Simulation summary

Q: What does WC give for Ba₂ZrSnO₆ (Fm-3m)?
A: The shear modulus (Hill average) is 95.96 GPa, the Young's modulus (Hill average) is 238.3 GPa, the Poisson's ratio (Hill average) is 0.242, the longitudinal speed of sound in a polycrystal is 6.505 km/s, the transverse speed of sound in a polycrystal is 3.797 km/s and the elastic Debye temperature is 514.3 K.